Computed values

Compound  Space group  System  observed  Method  Remark  Result
chalcopyrite AlCuS2  -  (1 1 0) surface, d_slab = 3.8 Å  -  PBE  -  electron affinity χ 3.32 eV
Pt2Ti2SiGe  P-4m2, no. 115  Ir atom occupying a Pt lattice site, substituted fraction x = 1/8  -  PBE  doubtful: the moment doesn't fit the electron count, so bands are partly filled on this k-mesh  net spin magnetic moment per cell 0.583 Bohr magnetons; largest local magnetic moment (spin contribution) 0.092 Bohr magnetons
Nb2AsP  Imm2, no. 44  (1 0 0) surface, d_slab = 10.2 Å  -  PBE  -  mean nearest-neighbour distance 2.505 angstrom; vertical distance between the film's topmost and bottommost nuclei 8.758 angstrom; shortest interatomic distance 2.380 angstrom
SnCdI2Br2  C2/m, no. 12  -  -  PET-OMat-S (machine-learned potential)  doubtful: it includes the strain energy of another functional's geometry  mixing energy relative to CdSnBr4 and CdSnI4 in the C2/m structure 3.254 meV per atom
Mo2Nb  Fmmm, no. 69  (1 0 0) surface, d_slab = 8.0 Å  -  PW91  doubtful: it includes the strain energy of another functional's geometry  surface energy per unit area 3.05 J m⁻²
ZnTe  -  (10-10) film, about 7 Å thick, with sulfur in place of the outermost tellurium  -  PBEsol  -  ionisation energy 5.87 eV
C38-type AlMnGe  -  (1 0 0) surface, d_slab = 9.6 Å  -  rVV10  -  total magnetic moment per atom 0.72 μB/atom
LiLa3Ag4  Im-3m  -  -  PET-OMAD-S (machine-learned potential)  -  volume 25.0 Å³/atom
InBi  P4/nmm  (001) surface, 14.6 Å film  -  PBEsol  -  surface energy per unit area 0.29 J m⁻²
MoRu  P-6m2  neutral Mo-on-Ru antisite, 36-atom cell  -  r2SCAN  -  DOS within ~0.4 eV of EF 0.955 states/eV per atom
RbKBrI  P4/mmm  (110) surface, 14.1 Å film  -  HSE03  -  calculated E_gap 4.79 eV
CdSr5O6  Pmmm, no. 47  -  -  PBE+D3  -  electron effective mass m* 0.41 m₀
ZrSnS4  P2/m  sheet, 4 layers  -  HSE06  -  calculated direct gap Eg,dir 1.662 eV
W2Ag  Fmmm  (001) surface, 20.8 Å film  -  EAM (force field)  -  surface energy per unit area 3.07 J m⁻²
NiCo3Si8  Pm-3m, no. 221  Cu atom occupying a Co lattice site, substituted fraction x = 1/6  -  SCAN  -  DOS within ~0.4 eV of EF 0.186 states/eV per atom
Ga3AlTe2SeS  -  sheet  -  LDA  doubtful  electron affinity χ 4.39 eV
cubic LuH2  -  (1 1 1) surface, d_slab = 8.7 Å  -  r2SCAN+D3(BJ)  doubtful: it includes the strain energy of another functional's geometry  surface energy per unit area 1.13 J m⁻²
MoWSi4  -  (100) film, ~8 Å thick ({001} of the parent tetragonal lattice)  -  PBE  -  DOS within ~0.2 eV of EF 0.551 states/eV per atom
ZrHfSrBaO6  Pmmm, no. 47  -  -  PBE  doubtful: the cell and its end members may not have kept one structure  mixing energy relative to Ba2HfZrO6 and Sr2HfZrO6 in the P4/mmm structure 1.702 meV per atom
Cu2BrCl  P-4m2, no. 115  -  -  PBEsol  -  GH 11.78 GPa; aggregate Young's modulus Y (VRH) 33.11 GPa; mixing energy relative to CuCl and CuBr in the F-43m structure 3.601 meV per atom; polycrystalline Poisson's ratio ν (Hill average) 0.406; polycrystalline P-wave velocity 3.852 km s⁻¹; polycrystalline transverse sound velocity 1.535 km s⁻¹
2H-PbI2  -  sheet, 1 ML  -  HSE06@PBE  -  ionisation energy 6.78 eV
beta-Si3N4  -  (0001) surface, d_slab = 7.3 Å  Si3N4 (amorphous): electron affinity = 2 eV  WC  -  electron affinity χ 4.03 eV
B2NP  P3m1, no. 156  (11-20) surface, d_slab = 4.3 Å  -  PBE  doubtful: the gap is so narrow that the bands may be crossed or inverted  calculated direct gap Eg,dir 0.707 eV
Ru2PSb  Pmn21, no. 31  (1 0 0) surface, d_slab = 9.4 Å  -  r2SCAN  -  DOS within ~0.2 eV of EF 0.661 states/eV per atom